DFT results

B₃C₃LiMg(0001) [R3̄c] / DFT (r2SCAN) / γ_surf: 1.2 J m⁻²
CoEr₃I₃(100) [P2₁/m], no spin / r2SCAN+rVV10 / γ_surf: 0.2 J m⁻²
AlMg₃Te₁₂Zn₈(001) [P1] / DFT (r2SCAN) / γ_surf: 0.3 J m⁻²
BiCa₄O₆(112̄0) [R3] / r2SCAN+rVV10 / γ_surf: 0.8 J m⁻²
CoFeTa(121) [Imma] / DFT (r2SCAN) / γ_surf: 2.8 J m⁻²
K₅Se₈YZr₃(0001) [P3m1] / r2SCAN+rVV10 / γ_surf: 0.3 J m⁻²
Mg₁₅NiO₁₆(110) [P4₂/mmc], no spin / DFT (r2SCAN) (remark: perhaps lowered by a distortion) / γ_surf: 0.1 J m⁻²
Ca₃HfO₇Sn(001) [Cc] / DFT (r2SCAN) / γ_surf: 1.4 J m⁻²
Au₂Ta₉(107) [I4/mmm] / DFT (r2SCAN) / γ_surf: 2.5 J m⁻²
AgCl₆Cs₂Nd(221) [Fm3̄m] / r2SCAN+rVV10 / γ_surf: 0.3 J m⁻²
Co5Rh6Ge [P-3m1], (20-21) surface / DFT (r2SCAN) / γ_surf: 1.8 J m⁻²
AcAlCoLaO₆(101̄4) [R3], no spin / DFT (r2SCAN) / γ_surf: 1.6 J m⁻²